DFT results

rhombohedral BaTiO3 (R3m), Rh on Ti's site / r2SCAN / nearest-neighbour distance dNN of Rh (neighbour: O), charge -1: 2.07 Å / distance of the Rh atom from the lattice site, charge -1: 0.12 Å / nearest-neighbour distance dNN of Rh (neighbour: O), charge -2: 2.09 Å / distance of the Rh atom from the lattice site, charge -2: 0.11 Å